First-principles data

With DD-PBE0 on HSE06 geometries, we obtain for Y on In's site in bixbyite In2O3 (Ia-3) (charge +1, spin 1/2, on the In site with 6 O at a mean 2.19 Å, about C2 symmetry, nucleus: In with 6 O at 2.12 to 2.26 Å, 2.26 Å from the atom with the most spin, mean of 2 alike) (remark: the isotropic part lacks core polarization) a ¹¹⁵In isotropic hyperfine constant of -50.3 MHz and a b(¹¹⁵In) (A∥ = a + 2b) of -1.20 MHz.
With HSE06, we obtain for a N substitutional on O next to Zn on the Ga site (N_O–Zn_Ga) in monoclinic ZnGaInO4 (#10) (Ga and Zn ordered in rows, charge +3, spin 1/2, on the O site with 1 Ga and 3 In at a mean 2.15 Å, about C1 symmetry, nucleus: In with 5 O at 2.05 to 2.27 Å and 1 N at 2.28 Å, 2.28 Å from the atom with the most spin) (remark: the isotropic part lacks core polarization) a ¹¹⁵In isotropic hyperfine constant of 56.1 MHz and a b(¹¹⁵In) (A∥ = a + 2b) of 9.17 MHz.